Simulation summary

Compound & Space group & Case & Method & Remark & Result \\
\hline
KRbLi2I4 & Amm2, #38 & - & HSE06 & doubtful: it includes the strain energy of another functional's geometry & energy of mixing from RbLiI2 and KLiI2 in the Cmcm structure 1.322 meV/atom \\
ordered MgS0.5Se0.5 & I-42d, #122 & -3% biaxial strain in the (001) plane, other dimensions held & HSE06 & - & computed band gap 4.33 eV \\
VSiO2 & R-3m & - & r2SCAN & - & density 4.788 g/cm³; mean distance to the nearest neighbour 1.848 Å; lattice constant a 2.696 Å; lattice constant c 18.35 Å; mean distance from the Si site to its 2 nearest neighbours 1.795 Å \\
HfTaF6 & Fm-3m, #225 & on the lattice of HfVF6 & HSE06 & doubtful: a missing or small moment may come from starting with too little spin, or none & density of states within about 0.2 eV of the Fermi level 0.852 states/eV per atom \\